Simulation summary

B3LYP-D4/C-PCM with 12 explicit outer waters gives Ga(C2H4N4)(OH)(H2O)4²⁺ (aq) (octahedral, singlet, ligand bound by 1 ring N, protonated at ring N; ligand, in any protonation state: 3-amino-1,2,4-triazole) an average distance from gallium to the nitrogen donor in the ligand's ring of 2.030 angstrom, a d_avg(Ga–OH) of 1.914 angstrom, a mean bond length ⟨Ga–Ow⟩ of 2.045 angstrom, a number of hydrogen bonds accepted from the solute by outer-shell water molecules of 8 and a count of accepted hydrogen bonds from outer-sphere water of 2. B3LYP-D4/C-PCM with 12 explicit outer waters gives aqueous [Ga(C3H4N2)(OH)(H2O)4]²⁺ (octahedral, singlet, ligand bound by 1 ring N, protonated at ring N; ligand, in any protonation state: imidazole) an average distance from gallium to the nitrogen donor in the ligand's ring of 2.024 angstrom, a d_avg(Ga–OH) of 1.922 angstrom, a mean bond length ⟨Ga–Ow⟩ of 2.038 angstrom, a number of hydrogen bonds accepted from the solute by outer-shell water molecules of 10 and a count of accepted hydrogen bonds from outer-sphere water of 2.